rev-vdW-DF2 run on adsorbed 1,3-C6H8 (cyclohexadiene) on Co(0001), chd: 1,3-cyclohexadiene finished: zero-point energy change on adsorption = -0.05 eV, net Bader charge on the adsorbate = -0.43 e, work function change on adsorption (one adsorbate per 0.85 nm²) = -1.20 eV, highest harmonic wavenumber of the adsorbate = 3025 cm-1
r2SCAN+rVV10//rev-vdW-DF2 run on the reaction TaI3* → TaI2* + I* on Al-terminated Al3Ta(110) (remark: the same calculation in rev-vdW-DF2 missed its lab check) finished: activation barrier from the adsorbed reactant = 0.36 eV
HSE run on C (Fd-3m), interstitial Ar finished: distance from the Ar atom to its nearest neighbour, C (charge +2) = 1.60 Å, distance from the Ar atom to its nearest neighbour, C (charge +1) = 1.51 Å, distance from the Ar atom to its nearest neighbour, C (charge 0) = 1.46 Å
r²SCAN run on trivalent Si center back-bonded to two Si atoms and one O atom near the Si(001)/HfO2 interface, 0.6 Å into the Si from interface 2, the lower (001) face of Si against HfO2, total charge 0, reaction: Si-H → H in one of that atom's back bonds (remark: one path at one site in one model; the same calculation in HSE06 missed its lab check) finished: forward barrier = 2.01 eV, reverse barrier = 0.07 eV, reaction energy (final less initial state) = 1.94 eV